Computed values

alpha-Ta2C (space group P-3m1) was studied in DFT-r2SCAN, where its heat of formation equals -0.69 eV/atom. In experiments on it, the formation enthalpy is -210 kJ/mol (298.15 K). Within DFT-PBE, full-Heusler Ru₂TiGe is found to have a heat of formation of -0.68 eV/atom. orthorhombic Li₂Mo₂O₅(SeO₃)₂ (space group No. 31) was studied in DFT-PBEsol, where its heat of formation equals -1.66 eV/atom. Within DFT-HSE06, tetragonal sodium borohydride (space group No. 137) is found to have a heat of formation of -0.35 eV/atom. As measured, NaBH4 (Fm-3m) has a formation enthalpy of -191.84 kJ/mol (single crystal, 298.15 K, solution calorimetry).